DFT results

SbB₃O₆ [C2]; the RPA on formation and cohesion (on r²SCAN's orbitals); ACFDT-RPA formation energy -2.31 eV per atom; cohesive energy in the random-phase approximation 5.74 eV per atom
nickel scandium fluoride (NiSc₂F₁₀) [C2/m]; the RPA on formation and cohesion (on r²SCAN's orbitals); ACFDT-RPA formation energy -3.04 eV per atom; cohesive energy in the random-phase approximation 4.53 eV per atom
scandium bismuth telluride (Sc₂BiTe) [P6₃/mmc]; the RPA on formation and cohesion (on r²SCAN's orbitals); ACFDT-RPA formation energy -1.06 eV per atom; cohesive energy in the random-phase approximation 4.21 eV per atom